We ran r²SCAN on TiCoRuZn (space group F-43m) and found that its optical reflectivity R at 450 nm is 55 %, its optical reflectivity R at 550 nm is 55 %, its optical reflectivity R at 633 nm is 50 % and its optical reflectivity R at 650 nm is 50 %.